Calculated properties

| Crystal | Case | Method | Remark | Oxygen-17 hyperfine interaction tensor eigenvalue closest to zero [MHz] | Intermediate-magnitude principal value of the ¹⁷O hyperfine tensor [MHz] | ¹⁷O HFC principal value Aii (greatest in magnitude) [MHz] | Core contribution to the ¹⁷O Fermi contact term [MHz] |
|---|---|---|---|---|---|---|---|
| alpha-quartz silica | Zr–Na defect pair (Zr_Si–Na_i), charge 0, spin 1/2, about C1 symmetry, nucleus: O with 1 Si at 1.58 Å and 1 Zr at 1.98 Å, 1.98 Å from the atom with the most spin | hybrid DFT (HSE06) | this charge is never the stable one | -1.56 | 6.11 | 7.68 | 1.29 |